When the (111) surface of Co8N in Fm-3m (16.4 Å film) is calculated with GGA-PBEsol, the DOS within ~0.2 eV of E_F is 1.052 states/eV per atom, the spin polarization around the Fermi energy is -49.01 % and the highest spin magnetic moment among all atomic sites is 1.970 μB.
We ran r²SCAN on AgPd11Cu4B2 in P4/mmm (middle pair) and found that its DOS within ~0.4 eV of E_F is 0.438 states/eV per atom.
When Ir substituting for Co in Co2AlSi2 in P-3m1 (1 in 18) is calculated with HSE, the DOS within ~0.4 eV of E_F is 0.235 states/eV per atom.
When Ta_Cu in stannite copper zinc germanium selenide in #121 (sublattice concentration 1/8) is calculated with r²SCAN, the unit-cell edge length a is 5.643 Å, the c is 11.39 Å, the average of the 4 shortest interatomic distances from the doping site is 2.446 Å and the relative change in mean atomic volume is 4.137 %.
When W_Nb in NbVSb4 in #8 (sublattice concentration 1/6) is calculated with AM05 (remark: doubtful: it includes the strain energy of another functional's geometry), the substitutional energy is 1.43 eV.
We ran GGA-PBEsol on Se_S in B1 plutonium monosulfide (sublattice concentration 1/16) and found that its substitutional energy is 0.73 eV.
We ran SCAN+rVV10 on PdAl3 in Pnma and found that its DOS within ~0.4 eV of E_F is 0.272 states/eV per atom.
When SnIrPtO6 in #8 is calculated with r2SCAN+D3(BJ), the calculated energy band gap is 0.00 eV.
When InGa2BP4 in Pm is calculated with r²SCAN, the bulk modulus K is 92 GPa.
We ran r²SCAN on SmVO4 in I41/a and found that its DOS within ~0.4 eV of E_F is 0.481 states/eV per atom, its spin polarization around the Fermi energy is 99.99 % and its highest spin magnetic moment among all atomic sites is 4.960 μB.
When Nb4AgSnC2 in #187 is calculated with r2SCAN+D3(BJ), the DOS within ~0.2 eV of E_F is 0.525 states/eV per atom.
We ran r2SCAN+SOC on a neutral Pd vacancy (12-fold site) in YPd5Sn in P4/mmm (28-atom cell, from the pure elements) and found that its formation enthalpy is 1.77 eV.
When P substituting for Se (site 2 of 4) in In2GaSe2S in P3m1 (1 in 16) is calculated with rVV10 (remark: doubtful), the total spin moment m_s of the cell is 0.331 μB and the highest spin magnetic moment among all atomic sites is 0.051 μB.
When a ZrTiZnGa(100) slab in #119 (4.1 Å thick film) is calculated with r2SCAN+D3(BJ)-ATM, the surface energy σ is 1.89 J m-2.
When MgCd4S2Te3 in #160 is calculated with r²SCAN, the conduction-band effective mass is 0.13 m_e.
When Pb2Ti3O8 in #12 is calculated with r2SCAN+rVV10, the calculated energy band gap is 1.89 eV.
When a NbW2Mo4(100) slab in #69 (7.9 Å thick film) is calculated with HSE, the calculated energy band gap is 0.00 eV.
When the (001) surface of GdVO4 in I41/a (11.3 Å film) is calculated with HSE12s, the calculated energy band gap is 4.62 eV.
We ran HSEsol on neutral Vac_Bi in LaTl2BiSe4 in #10 (simulation box of 32 atoms) (remark: doubtful: a missing or small moment may come from starting with too little spin, or none) and found that its calculated E_gap (HOMO-LUMO) is 0.000 eV, its total spin moment m_s of the cell is 0.000 μB and its highest spin magnetic moment among all atomic sites is 0.000 μB.
We ran GGA-PBEsol on neutral Ir_Co (next to 6 Co and 6 Ir) in Ir3Co5 in #139 (supercell of 32 atoms, under iridium-rich conditions) and found that its formation enthalpy is 0.17 eV.
We ran HISS on a MgNb2S4(001) slab in #58 (5.0 Å thick film) and found that its VBM depth below vacuum is 5.10 eV.
We ran MS2 on LiSeAsS in #8 (remark: doubtful: it includes the strain energy of another functional's geometry) and found that its formation energy per atom is -0.65 eV atom⁻¹.
We ran HSE on LaCsSTe in #160 and found that its unit-cell edge length a is 4.519 Å, its c is 25.58 Å, its density is 4.751 g/cc, its mean nearest-neighbour distance is 3.195 Å and its mean separation ⟨d⟩ between sulfur and its 3 closest neighbors is 2.946 Å.
We ran r2SCAN+D4 on a Cs3F2Cl(10-10) slab in #164 (11.4 Å thick film) and found that its VBM depth below vacuum is 5.59 eV.